Calculations on BiMoN3 in Ama2 (-1% [100] uniaxial strain) with GGA-PBEsol yield a calculated smallest direct gap of 1.173 eV.
With evGW0@r2SCAN, we obtain for BaPbTi2O6 in Pmm2 a calculated smallest direct gap of 4.524 eV.
Calculations on ordered In0.5Al0.5Sb0.5As0.5 in Pmm2 with HSE06@PBE yield a calculated smallest direct gap of 0.711 eV.
With PBE0, we obtain for PbGeAs2 in I-42d (remark: doubtful: the run may have ended in a false, metastable or unconverged electronic or spin state) a calculated smallest direct gap of 0.230 eV.